Calculated properties

* the gas-phase ligand exchange Rh(acac)3 + AlH3 → RhH(acac)2 + AlH2(acac), acac: acetylacetonate: ωB97X-D3(BJ) Rh-O distance (reacting bond in the first reactant) 2.00 Å, Rh-O Mayer bond order (reacting bond in the first reactant) 1.11, Hirshfeld charge on the Rh in the first reactant 0.56 e, Al-H distance (reacting bond in the second reactant) 1.59 Å, Al-H Mayer bond order (reacting bond in the second reactant) 0.95, Hirshfeld charge on the Al in the second reactant 0.49 e
* gaseous RhO2: PBE0-D3(BJ) Rh-O distance (centre to ligand) 1.66 Å, intrinsic atomic orbital charge on the central Rh 1.10 e, Bader charge on the central Rh 1.30 e
* gaseous Rh(hfac)⁺, doublet, cation of: (hexafluoroacetylacetonato)rhodium: ωB97X-D3(BJ) Rh-O distance (center to ligand) 1.915 Å, O-Rh-O angle 96 degrees
* transition state of the gas-phase ligand exchange Rh(C2H4)2(acac) + Al(CH3)3 → Rh(C2H4)2(CH3) + Al(acac)(CH3)2, singlet path, step 2 of 2; acac: acetylacetonate: ωB97X-D3(BJ) Rh-O distance (bond that the reaction breaks) 2.09 Å, Rh-O Mayer bond order (bond that the reaction breaks) 0.24, Al-C distance (bond that the reaction breaks) 2.39 Å, Al-C Mayer bond order (bond that the reaction breaks) 0.30, Rh-C distance (bond that the reaction forms) 2.09 Å, Rh-C Mayer bond order (bond that the reaction forms) 0.81
* product complex of the gas-phase protolysis Rh(acac)(cod) + N2H4 → Rh(NH2NH)(cod) + Hacac, singlet; Hacac: acetylacetone (enol), acac: acetylacetonate, cod: 1,5-cyclooctadiene: ωB97X-D3(BJ) Rh-O distance (bond that the reaction breaks) 3.45 Å, Rh-O Mayer bond order (bond that the reaction breaks) 0.03, H-N distance (bond that the reaction breaks) 1.66 Å, H-N Mayer bond order (bond that the reaction breaks) 0.11, Rh-N distance (bond that the reaction forms) 2.01 Å, Rh-N Mayer bond order (bond that the reaction forms) 1.11
* gaseous Rh(hfac)(CO)2⁺, doublet, cation of: dicarbonyl(hexafluoroacetylacetonato)rhodium: ωB97X-D3(BJ) Rh-O distance (center to ligand) 1.984 Å, Rh-C distance (center to ligand) 1.986 Å, C-Rh-C angle 94 degrees, smallest C-Rh-O angle 87 degrees, largest C-Rh-O angle 179 degrees, O-Rh-O angle 92 degrees
* transition state of the gas-phase protolysis Rh(acac)3 + HCl → Rh(acac)2Cl + Hacac, singlet path; Hacac: acetylacetone (enol), acac: acetylacetonate: ωB97X-D3(BJ) Rh-O distance (breaking bond) 2.08 Å, Rh-O Mayer bond order (breaking bond) 0.56, H-Cl distance (breaking bond) 1.76 Å, H-Cl Mayer bond order (breaking bond) 0.33, Rh-Cl distance (forming bond) 3.08 Å, Rh-Cl Mayer bond order (forming bond) 0.30
* intermediate of the gas-phase ligand exchange Rh(acac)(cod) + BH3 → RhH(cod) + BH2OC(CH3)(CHC(CH3)(O)), singlet, with both the old and the new bonds; acac: acetylacetonate, cod: 1,5-cyclooctadiene: ωB97X-D3(BJ) Rh-O distance (bond that the reaction breaks) 2.08 Å, Rh-O Mayer bond order (bond that the reaction breaks) 0.23, B-H distance (bond that the reaction breaks) 1.27 Å, B-H Mayer bond order (bond that the reaction breaks) 0.76, Rh-H distance (bond that the reaction forms) 1.89 Å, Rh-H Mayer bond order (bond that the reaction forms) 0.20
* gaseous Rh(hfac)(chd), chd: 1,3-cyclohexadiene, hfac: hexafluoroacetylacetonato: PBE0-D3(BJ) Rh-O distance (centre to ligand) 2.050 Å, shortest Rh-C distance (centre to ligand) 2.067 Å, longest Rh-C distance (centre to ligand) 2.114 Å, intrinsic atomic orbital charge on the central Rh 0.63 e, Bader charge on the central Rh 0.68 e
* transition state of the gas-phase silylation Rh(acac)3 + SiH4 → Rh(SiH3)(acac)2 + Hacac, singlet path; Hacac: acetylacetone (enol), acac: acetylacetonate: ωB97X-D3(BJ) Rh-O distance (breaking bond) 2.01 Å, Rh-O Mayer bond order (breaking bond) 0.63, H-Si distance (breaking bond) 1.79 Å, H-Si Mayer bond order (breaking bond) 0.21, Rh-Si distance (forming bond) 2.43 Å, Rh-Si Mayer bond order (forming bond) 0.79
* the transition state of the gas-phase silylation Rh(hfac)(CO)2 + Si2H6 → Rh(SiH3)(CO)2 + SiH3OC(CF3)(CHC(CF3)(O)), singlet path, step 1 of 2; hfac: hexafluoroacetylacetonate: ωB97X-D3(BJ) Rh-O distance (bond that the reaction breaks) 2.06 Å, Rh-O Mayer bond order (bond that the reaction breaks) 0.69, Si-Si distance (bond that the reaction breaks) 2.44 Å, Si-Si Mayer bond order (bond that the reaction breaks) 0.74, Rh-Si distance (bond that the reaction forms) 2.63 Å, Rh-Si Mayer bond order (bond that the reaction forms) 0.40
* gaseous Rh(thd), name: (2,2,6,6-tetramethyl-3,5-heptanedionato)rhodium: ωB97X-D3(BJ) (remark: a ground state's spin is unsure) Rh-O distance (center to ligand) 1.983 Å, O-Rh-O angle 97 degrees
* transition state of the gas-phase ligand exchange Rh(hfac)(CO)2 + AlH3 → RhH(CO)2 + AlH2(hfac), singlet path, step 2 of 2; hfac: hexafluoroacetylacetonate: ωB97X-D3(BJ) Rh-O distance (bond that the reaction breaks) 2.09 Å, Rh-O Mayer bond order (bond that the reaction breaks) 0.17, Al-H distance (bond that the reaction breaks) 1.82 Å, Al-H Mayer bond order (bond that the reaction breaks) 0.35, Rh-H distance (bond that the reaction forms) 1.66 Å, Rh-H Mayer bond order (bond that the reaction forms) 0.56
* the transition state of the gas-phase silylation Rh(acac)(cod) + Si2H6 → Rh(SiH3)(cod) + SiH3OC(CH3)(CHC(CH3)(O)), singlet path, step 1 of 2; acac: acetylacetonate, cod: 1,5-cyclooctadiene: ωB97X-D3(BJ) Rh-O distance (bond that the reaction breaks) 2.05 Å, Rh-O Mayer bond order (bond that the reaction breaks) 0.69, Si-Si distance (bond that the reaction breaks) 2.38 Å, Si-Si Mayer bond order (bond that the reaction breaks) 0.84, Rh-Si distance (bond that the reaction forms) 2.76 Å, Rh-Si Mayer bond order (bond that the reaction forms) 0.26
* gaseous RhOF2⁺, singlet, cation of: difluorooxorhodium: ωB97X-D3(BJ) (remark: a ground state's spin is unsure) Rh-O distance 1.560 Å, Rh-F distance (center to ligand) 1.780 Å, F-Rh-F angle 97 degrees, F-Rh-O angle 132 degrees
* gas-phase protolysis Rh(C2H4)2(acac) + HCOOH → Rh(C2H4)2(HCOO) + Hacac, Hacac: acetylacetone (enol), acac: acetylacetonate: ωB97X-D3(BJ) Rh-O distance (new bond in the first product) 2.14 Å, Rh-O Mayer bond order (new bond in the first product) 0.79, Hirshfeld charge on the Rh in the first product 0.39 e, H-O distance (new bond in the second product) 1.01 Å, H-O Mayer bond order (new bond in the second product) 0.86
* gaseous RhOI⁻, quartet, anion of: iodooxorhodium: ωB97X-D3(BJ) Rh-O distance 1.738 Å, Rh-I distance 2.671 Å, I-Rh-O angle 180 degrees
* an intermediate of the gas-phase silylation Rh(C2H4)2(acac) + SiH4 → Rh(C2H4)2(SiH3) + Hacac, singlet, whose only reacting bonds are the old Rh-O and the new Rh-Si; Hacac: acetylacetone (enol), acac: acetylacetonate: ωB97X-D3(BJ) Rh-O distance (bond that the reaction breaks) 2.05 Å, Rh-O Mayer bond order (bond that the reaction breaks) 0.76, H-Si distance (bond that the reaction breaks) 2.45 Å, H-Si Mayer bond order (bond that the reaction breaks) 0.09, Rh-Si distance (bond that the reaction forms) 2.31 Å, Rh-Si Mayer bond order (bond that the reaction forms) 0.95
* the transition state of the gas-phase protolysis Rh(C2H4)2(acac) + HCOOH → Rh(C2H4)2(HCOO) + Hacac, singlet path; Hacac: acetylacetone (enol), acac: acetylacetonate: ωB97X-D3(BJ) Rh-O distance (breaking bond) 2.10 Å, Rh-O Mayer bond order (breaking bond) 0.32, H-O distance (breaking bond) 1.20 Å, H-O Mayer bond order (breaking bond) 0.54, Rh-O distance (forming bond) 2.11 Å, Rh-O Mayer bond order (forming bond) 0.31
* the transition state of the gas-phase ligand exchange Rh(acac)(cod) + BH3 → RhH(cod) + BH2OC(CH3)(CHC(CH3)(O)), singlet path, step 2 of 2; acac: acetylacetonate, cod: 1,5-cyclooctadiene: ωB97X-D3(BJ) Rh-O distance (bond that the reaction breaks) 2.42 Å, Rh-O Mayer bond order (bond that the reaction breaks) 0.12, B-H distance (bond that the reaction breaks) 1.36 Å, B-H Mayer bond order (bond that the reaction breaks) 0.65, Rh-H distance (bond that the reaction forms) 1.71 Å, Rh-H Mayer bond order (bond that the reaction forms) 0.32